Simulation summary

r²SCAN run on CdO [Fm-3m], +2.25% uniaxial strain along [001] finished: strain energy = 2.721 meV/atom, axial stress under uniaxial loading (tensile positive) = 2.995 GPa
Stillinger-Weber (force field) run on Cd6S2SeTe3 [Cm], +1% biaxial strain in the (001) plane finished: strain energy = 1.543 meV/atom, direction-averaged in-plane stress σip (positive for tension) = 0.832 GPa
PBEsol run on WAg₄O₅ [I4/m], +2% biaxial strain parallel to (001) finished: strain energy = 3.328 meV/atom, direction-averaged in-plane stress σip (positive for tension) = 2.182 GPa
PET-OMat-S (machine-learned potential) run on MnCdSe₂ [Cm], -0.8% biaxial strain parallel to (001) finished: strain energy = 0.857 meV/atom, direction-averaged in-plane stress σip (positive for tension) = -0.627 GPa
PBEsol run on ordered Ge₀.₅Sn₀.₅S₀.₂₅Te₀.₆₂₅Se₀.₁₂₅ [P2/m], +3% biaxial strain parallel to (001) finished: strain energy = 11.15 meV/atom, direction-averaged in-plane stress σip (positive for tension) = 2.293 GPa
PBEsol run on GaB₃N₂P₂, 2D sheet, ΔL/L0 = +2% along the in-plane direction orthogonal to a shortest lattice vector, other dimensions clamped finished: strain energy = 4.718 meV/atom, uniaxial membrane stress (negative in compression) = 3.785 N/m
PET-OMat-S (machine-learned potential) run on PbZr₃C [Cmcm], -0.8% biaxial strain parallel to (010) finished: strain energy = 1.221 meV/atom, direction-averaged in-plane stress σip (positive for tension) = -1.235 GPa
SevenNet-l3i5 (machine-learned potential) run on AuIrBa₂ [R3m], +2.4% equibiaxial strain in (0001), other strain components zero finished: strain energy = 14.57 meV/atom, direction-averaged in-plane stress σip (positive for tension) = 2.277 GPa
Stillinger-Weber (force field) run on 6H-zinc sulfide, +3% axial strain in the [112̄0] direction finished: strain energy = 3.437 meV/atom, axial stress under uniaxial loading (tensile positive) = 2.108 GPa
MACE-MPA-0 (machine-learned potential) run on fluorite-type purple plague, -2% biaxial strain parallel to (111) finished: strain energy = 9.642 meV/atom, direction-averaged in-plane stress σip (positive for tension) = -4.214 GPa
PET-OMAD-S (machine-learned potential) run on ordered Hf₀.₅Zr₀.₅SiC₂ [P3m1], +4.5% equibiaxial strain in (0001), other strain components zero finished: strain energy = 57.64 meV/atom, direction-averaged in-plane stress σip (positive for tension) = 14.23 GPa
PET-OMat-S (machine-learned potential) run on delta′-niobium nitride, uniaxially strained by +3% along [112̄0], zero transverse strain finished: strain energy = 15.75 meV/atom, axial stress under uniaxial loading (tensile positive) = 14.82 GPa